| compound | system | functional | remark | result |
|---|---|---|---|---|
| otherwise H-saturated 4H-SiC(0001̄) | reaction SiCl3CH3(g) → SiCl2CH3* + Cl* (dissociative adsorption) at two neighbouring top atoms (bare C and bare C), 0.98 nm² cell | rev-vdW-DF2//r2SCAN+rVV10 | not checked against measurements | adsorption energy before reaction (negative if bound) -0.43 eV; energy of the product relative to the separated reactants -2.60 eV |
| (2×1)-reconstructed Si(100) surface with one NH₂/H pair on every dimer and all NH₂ on the same side of the row | etch step (*Si)2(*SiH)Si(NH2) + HF(g) → (*Si)2(*SiH)SiF + NH3(g) (HF replacing NH2), 1.18 nm² cell | r2SCAN+rVV10 | not checked against measurements | reactant adsorption energy (negative if bound) -0.80 eV; energy of reaction for infinitely separated reactants and products -0.84 eV; reaction energy before product desorption (relative to isolated reactants) -1.19 eV; desorption energy E_des of the volatile product 0.35 eV |
| α-cristobalite SiO2(101) with 4.9 single silanols per nm² | etch step (*O)2SiF2 + H(g) → (*O)SiHF2 + *O• (H• breaking the Si-O back bond, from the Si side; once the site has reacted with 1 HF), 1.63 nm² cell | HSE06-D3(BJ)//r2SCAN+rVV10 with a CCSD(T) cluster correction | not checked against measurements | adsorption energy before reaction (negative if bound) -0.03 eV; E(product) − E(separated reactants) 1.96 eV |
| clean In₂O₃(111) surface of the bixbyite phase | ligand transfer O* + SiF4 → O-SiF3* + F*, which hands F to a top In atom (originally bonded to 5 O), 1.78 nm² cell | HSE06-D3(BJ)//r2SCAN+rVV10 | not checked against measurements | adsorption energy before reaction (negative if bound) -1.30 eV |
| adsorbate-free α-Al₂O₃(0001) surface | reaction SiMe2(NMe2)2 → SiMe2(NMe2)* + NMe2* (dissociative adsorption), 1.37 nm² cell | rev-vdW-DF2//r2SCAN+rVV10 | not checked against measurements | adsorption energy before reaction (negative if bound) -2.22 eV; energy of the product relative to the separated reactants -2.40 eV; energy of the product at the best site found, relative to the separated reactants -2.72 eV |
| beta-Si₃N₄ (0001) surface, 6.0 NH₂/nm² + 6.0 NH/nm² | reaction N-Si(SiCl3)Cl2* + H → N-Si(SiCl3)Cl* + HCl (ligand's removal by a hydrogen atom; following N-H* + Si2Cl6 → N-Si(SiCl3)Cl2* + HCl; the grafted Si is bonded to one NH of the surface; SiCl3 = trichlorosilyl), 1.50 nm² cell | r2SCAN+rVV10 | not checked against measurements | adsorption energy before reaction (negative if bound) -0.11 eV; E_rxn (separated products vs. separated reactants) 0.10 eV; energy of the adsorbed products relative to the separated reactants, before desorption -0.06 eV; desorption energy of the gas-phase product 0.15 eV |
| α-AlF3(01-12) at its sixfold site | ligand transfer F* + SiCl4 → Cl* + SiFCl3, which hands Cl to a top Al atom (originally bonded to 6 F; already with 1 Cl in place of as many F), 1.92 nm² cell | r2SCAN+rVV10 | not checked against measurements | adsorption energy before reaction (negative if bound) -0.65 eV; ΔE from separated reactants to adsorbed products, prior to desorption 0.39 eV; ΔE_r between separated reactants and separated products, surface in its lowest-lying structure found 0.34 eV |
| amorphous Si2N2O with 1.7 NH2, 3.4 OH and 3.4 NH per nm² | reaction NH2* + H2O2 → OOH* + NH3 (surface group's replacement), 1.18 nm² cell | rev-vdW-DF2//r2SCAN+rVV10 | not checked against measurements; one patch of a glass that a learned potential made | adsorption energy before reaction (negative if bound) -0.71 eV; overall reaction energy at the best site found, separated reactants to separated products -0.55 eV |
| bare p(2×2)-reconstructed Ge(100) surface (buckled dimers) | etch step COF2(g) → COF (on 1 Ge) + F (on 1 Ge) (COF2 breaking its C-F bond), 1.28 nm² cell | RPBE//r2SCAN+rVV10 | not checked against measurements | reactant adsorption energy (negative if bound) 0.20 eV; E(product) − E(separated reactants) -1.38 eV |
| β-ZrF4(100) | ligand transfer F* + SiCl2(CH3)2 → Cl* + SiFCl(CH3)2, which hands Cl to a top Zr atom (originally bonded to 6 F), 1.54 nm² cell | HSE06-D3(BJ)//r2SCAN+rVV10 | not checked against measurements | adsorption energy before reaction (negative if bound) -0.85 eV; reaction energy at infinite separation of both reactants and products -0.20 eV; ΔE from separated reactants to adsorbed products, prior to desorption -0.86 eV; desorption energy of the volatile product 0.67 eV |
| hydrogen-covered Si(001) with a (2×1) reconstruction | reaction GeCl2(g) + H* → GeHCl2* (insertion in a surface bond) at a surface Ge atom next to Si, 2.36 nm² cell | HSE06-D3(BJ)//r2SCAN+rVV10 with a CCSD(T) cluster correction | not checked against measurements | reactant adsorption energy (negative if bound) -0.61 eV; energy of reaction from isolated reactants to product -1.19 eV |
| GaN(112̄0) surface without adsorbates | reaction Al(CH3)3(g) → Al(CH3)2* + CH3* (dissociative adsorption; Al(CH3)2 goes to the N atom and CH3 to the Ga atom) at two bonded surface atoms (bare Ga and bare N), 1.14 nm² cell | rev-vdW-DF2//r2SCAN+rVV10 | not checked against measurements | adsorption energy before reaction (negative if bound) -2.31 eV; energy of the product at the best site found, relative to the separated reactants -2.13 eV |
| unpassivated AlN(101̄0) surface | etch step *NH + HBr(g) → Br (on 1 Al) + *NH-H (HBr splitting its H-Br bond; once the site has reacted with 1 HBr), 0.93 nm² cell | rev-vdW-DF2//r2SCAN+rVV10 | not checked against measurements | reactant adsorption energy (negative if bound) -0.66 eV; E(product) − E(separated reactants) -2.11 eV |
| amorphous HfO₂ surface with an F coverage of 6.7 nm⁻² | ligand transfer F* + BCl3 → Cl* + BFCl2, which hands Cl to a top Hf atom (originally bonded to 5 F and 1 O), 1.19 nm² cell | rev-vdW-DF2//r2SCAN+rVV10 | not checked against measurements; one patch of a glass that a learned potential made; the surface is metastable, as it has a lower form | adsorption energy before reaction (negative if bound) -1.06 eV; reaction energy at infinite separation of both reactants and products -0.29 eV; ΔE from separated reactants to adsorbed products, prior to desorption -0.56 eV; desorption energy of the volatile product 0.26 eV |
| GaAs (111)A (clean, 2x2 reconstruction) | reaction CBr4(g) → CBr3* + Br* (dissociative adsorption; CBr3 goes to the As atom and Br to the Ga atom) at two bonded surface atoms (bare Ga and bare As), 1.66 nm² cell | HSE06-D3(BJ)//r2SCAN+rVV10 | not checked against measurements | adsorption energy before reaction (negative if bound) -0.80 eV; energy of the product at the best site found, relative to the separated reactants -1.46 eV |
| fluorinated wurtzite ZnO(10-10), with 11.9 F per nm² | ligand transfer F* + B(CH3)3 → CH3* + BF(CH3)2, which hands CH3 to a top Zn atom (originally bonded to 4 F and 1 O), 1.34 nm² cell | RPBE//r2SCAN+rVV10 | not checked against measurements; the surface is metastable, as it has a lower form | adsorption energy before reaction (negative if bound) 0.48 eV; reaction energy at infinite separation of both reactants and products -0.08 eV; ΔE from separated reactants to adsorbed products, prior to desorption 0.34 eV; desorption energy of the volatile product -0.41 eV; ΔE_r between separated reactants and separated products, surface in its lowest-lying structure found -0.32 eV |
| bare monoclinic ZrO2(-111) | reaction SiMe3(NMe2) → SiMe3* + NMe2* (dissociative adsorption), 1.33 nm² cell | ωB97M-V//r2SCAN+rVV10 | not checked against measurements | adsorption energy before reaction (negative if bound) -1.46 eV; energy of the product relative to the separated reactants -1.06 eV; energy of the product at the best site found, relative to the separated reactants -1.98 eV |
| hydrogen-covered Si(001)-(2×1) surface, apart from the reaction site, with one antimony atom directly underneath that site | reaction B2H6(g) → BH3* + BH3(g) (dissociative adsorption) at the two atoms of one dimer (bare Si and bare Si), 2.36 nm² cell | RPBE//r2SCAN+rVV10 | not checked against measurements | adsorption energy before reaction (negative if bound) 0.17 eV; E_rxn (separated products vs. separated reactants) 1.13 eV |
| Al₀.₂₅Ga₀.₇₅N(101̄0) surface without adsorbates | reaction Ga(CH3)3(g) → Ga(CH3)2* + CH3* (dissociative adsorption; Ga(CH3)2 goes to the N atom and CH3 to the Ga atom) at two bonded surface atoms (bare Ga and bare N), 1.29 nm² cell | ωB97M-V//r2SCAN+rVV10 | not checked against measurements; one random arrangement of the alloy | adsorption energy before reaction (negative if bound) -1.84 eV; energy of the product relative to the separated reactants -2.69 eV |
| hydroxyl-covered β-Ga₂O₃(010) surface bearing 5.8 terminal and 5.8 bridging OH groups nm⁻² | reaction O-GaMe2* + O → O-GaMe(CH2)* + OH (hydrogen abstraction by a radical; following O-H* + GaMe3 → O-GaMe2* + CH4; the grafted Ga is bonded to one O and one OH of the surface), 1.37 nm² cell | r2SCAN+rVV10 | not checked against measurements | adsorption energy before reaction (negative if bound) -0.57 eV; E_rxn (separated products vs. separated reactants) -0.41 eV |